DFT results

[LDA] AgRhSe2 in #166: mean atomic volume = 18.1 Å3/atom
[rVV10] Hg3Sb2Cl2 in #2 (remark: doubtful: the gap is so narrow that the bands may be crossed or inverted): calculated energy band gap = 0.09 eV
[SOGGA] Heusler MnPd2In: net spin moment = 1.04 μ_B/atom
[HSE06] Ag2MgZnAs2 in P-4m2: calculated energy band gap = 0.00 eV
[r²SCAN+D3(BJ)] ordered SnS1.5Se0.5 in #2, -0.8% biaxial strain in the (100) plane: mean atomic volume = 23.9 Å3/atom
[PET-OMAD-S+D3(BJ) (machine-learned potential)] CdCN2 in I-42d, +1.5% biaxial strain in the (100) plane: lowest q = 0 optical phonon frequency ν_opt (minus sign if imaginary) = 22.02 cm-1
[r²SCAN] NiPd5 in #65 (remark: doubtful: the run may have ended in a false, metastable or unconverged electronic or spin state): lowest q = 0 optical phonon frequency ν_opt (minus sign if imaginary) = -178.4 cm-1
[LAK] MgHfIr2 in #225, on the lattice of MgTiIr2: density of states N(E) averaged over approximately E_F ± 0.2 eV = 0.032 states/eV per atom